Computed values

Compound, System, Theory, Remark, Reaction energy for uptake of the ligand [eV]
GaF3 (01-12) facet at its site of sixfold coordination, "reaction Ga(OCH3)* + F* + Si(CH3)3(OCH3)(g) → Ga(OCH3)2* + SiF(CH3)3(g) at a top Ga atom (originally bonded to 6 F), 2.01 nm² slab cell", RPBE//r²SCAN+rVV10, not checked against measurements; a state may be metastable, -0.25
β-ZrF4(100) with one added ZrF4 unit, "reaction ZrBr3* + F* + HBr(g) → ZrBr4* + HF(g) at the added Zr atom (originally bonded to 6 F), 1.54 nm² cell", rev-vdW-DF2//r²SCAN+rVV10, not checked against measurements; a state may be metastable, 0.39
MgF2(110) surface, "reaction Mg* + CH3CN(g) → Mg(CH3CN)* at a top Mg atom (originally bonded to 5 F), 1.58 nm² slab cell", RPBE//r²SCAN+rVV10, not checked against measurements, -0.60
HfF4(-111) surface, "reaction Hf* + F* + H2(g) → HfH* + HF(g) at a top Hf atom (originally bonded to 6 F), 1.78 nm² slab cell", r²SCAN+rVV10, not checked against measurements, 2.12
bare alpha-Al2O3(0001), "reaction AlCl3* + en(g) → AlCl3(en)* (en = ethylenediamine) at a top Al atom (originally bonded to 3 O), 1.37 nm² slab cell", ωB97M-V//r²SCAN+rVV10, not checked against measurements; a state may be metastable, -0.03
fluorinated anatase TiO2(101) carrying 10.3 F/nm², "reaction Ti(Me2amd)* + F* + H(Me2amd)(g) → Ti(Me2amd)2* + HF(g) (Me2amd = N,N'-dimethylacetamidinate) at a top Ti atom (originally bonded to 4 O and 2 F), 1.16 nm² slab cell", rev-vdW-DF2//r²SCAN+rVV10, not checked against measurements; a state may be metastable, 0.58
surface-fluorinated monoclinic HfO2(-111) (F coverage: 18.3 atoms/nm²), "reaction Hf(OCH3)* + F* + Si(CH3)3(OCH3)(g) → Hf(OCH3)2* + SiF(CH3)3(g) at a top Hf atom (originally bonded to 6 F; already out on the surface, 6.3 Å from its lattice site), restructured surface, 1.31 nm² supercell", RPBE//r²SCAN+rVV10, "not checked against measurements; includes a rearrangement of the surface; the surface has many rebuilt forms, and lower ones may exist; the surface is metastable, as it has a lower form", 0.09
α-AlF3(01-12) at its sixfold site, "reaction Al(C2H5)* + F* + C2H6(g) → Al(C2H5)2* + HF(g) at a top Al atom (originally bonded to 6 F), 1.92 nm² cell", RPBE//r²SCAN+rVV10, not checked against measurements; a state may be metastable, 3.56
β-PbF2(111), "reaction Pb* + F* + Ga(NMe2)3(g) → Pb(NMe2)* + GaF(NMe2)2(g) at a top Pb atom (originally bonded to 7 F), 1.35 nm² cell", rev-vdW-DF2//r²SCAN+rVV10, not checked against measurements; may include a rearrangement of the surface, 1.03
SnF4(001) surface, "reaction Sn(NH2)2* + F* + NH3(g) → Sn(NH2)3* + HF(g) at a top Sn atom (originally bonded to 6 F), 1.65 nm² slab cell", rev-vdW-DF2//r²SCAN+rVV10, not checked against measurements, -0.01
CoCl2(10-14) with a single CoCl2 unit added, "reaction CoBr* + Cl* + HBr(g) → CoBr2* + HCl(g) at the added Co atom (originally bonded to 4 Cl), 1.49 nm² slab cell", RPBE//r²SCAN+rVV10, not checked against measurements; its electronic state is in doubt, -0.17
GaN(0001) with Cl:Ga(top) = 3:4, "reaction GaBr* + Cl* + HBr(g) → GaBr2* + HCl(g) at a top Ga atom (originally bonded to 3 N and 2 Cl), 1.05 nm² slab cell", r²SCAN+rVV10, not checked against measurements; the polar slab has an unscreened field, -0.05
CdF2(111), "reaction CdBr* + F* + SiBr4(g) → CdBr2* + SiFBr3(g) at a top Cd atom (originally bonded to 7 F), 1.50 nm² cell", RPBE//r²SCAN+rVV10, not checked against measurements, -1.11
adsorbate-free rutile-type SnO2(110), "reaction Sn* + iPrOH(g) → Sn(OiPr)* + H* (on O) at a top Sn atom (originally bonded to 5 O), 1.29 nm² slab cell", HSE06-D3(BJ)//r²SCAN+rVV10, not checked against measurements; a state may be metastable; sensitive to the slab's thickness, -2.18
clean CuO(111) surface, "reaction Cu* + Hacnac(g) → Cu(acnac)* + H* (on O) (acnac = 4-iminopent-2-en-2-olate) at a top Cu atom (originally bonded to 3 O), 1.39 nm² slab cell", rev-vdW-DF2//r²SCAN+rVV10, not checked against measurements; its electronic state is in doubt; r2SCAN+rVV10 distorts this crystal's cell, -1.33
LaCl3(10-10) surface, "reaction La(SCH3)* + Cl* + CH3SH(g) → La(SCH3)2* + HCl(g) at a top La atom (originally bonded to 8 Cl), 1.96 nm² slab cell", r²SCAN+rVV10, not checked against measurements, 0.44
YF3(010) with a single YF3 unit added, "reaction YCl* + F* + SiCl4(g) → YCl2* + SiFCl3(g) at the added Y atom (originally bonded to 6 F), 1.66 nm² slab cell", ωB97M-V//r²SCAN+rVV10, not checked against measurements, -0.21
HfOF2 in amorphous form, "reaction Hf(HCOO)2* + F* + HCOOH(g) → Hf(HCOO)3* + HF(g) at a top Hf atom (originally bonded to 6 F), 1.39 nm² slab cell", rev-vdW-DF2//r²SCAN+rVV10, not checked against measurements; a state may be metastable; one site of one small amorphous model, 0.09
NiF2(110), "reaction Ni* + pyridine(g) → Ni(py)* (py = pyridine) at a top Ni atom (originally bonded to 5 F), 1.20 nm² cell", HSE06-D3(BJ)//r²SCAN+rVV10, not checked against measurements, -1.83
β-phase ZrF4(100) with a single added ZrF4 unit, "reaction Zr(CH3COO)2* + F* + CH3COOH(g) → Zr(CH3COO)3* + HF(g) at the added Zr atom (originally bonded to 6 F), 1.54 nm² slab cell", RPBE//r²SCAN+rVV10, not checked against measurements; crowded by its periodic images, 0.26
ZnF2(110) with a single ZnF2 unit added, "reaction Zn* + TMEDA(g) → Zn(TMEDA)* (TMEDA = tetramethylethylenediamine) at the added Zn atom (originally bonded to 5 F), 1.65 nm² slab cell", rev-vdW-DF2//r²SCAN+rVV10, not checked against measurements, -2.51
FeF3(01-12) at its fivefold site, "reaction Fe* + F* + HBr(g) → FeBr* + HF(g) at a top Fe atom (originally bonded to 5 F), 1.33 nm² cell", HSE06-D3(BJ)//r²SCAN+rVV10, not checked against measurements; a state may be metastable, -0.19
CoF2(110) surface, "reaction CoCl* + F* + HCl(g) → CoCl2* + HF(g) at a top Co atom (originally bonded to 5 F), 1.25 nm² slab cell", HSE06-D3(BJ)//r²SCAN+rVV10, not checked against measurements; a structure isn't fully relaxed, -0.32
CuCl2(001) surface, "reaction Cu(CNCH3)* + CNCH3(g) → Cu(CNCH3)2* at a top Cu atom (originally bonded to 4 Cl), 1.67 nm² slab cell", HSE06-D3(BJ)//r²SCAN+rVV10, not checked against measurements; a lower magnetic state may exist; a state may be metastable; a structure isn't fully relaxed; another spin state is close in energy; includes a change of distant moments; its electronic state is in doubt, -1.00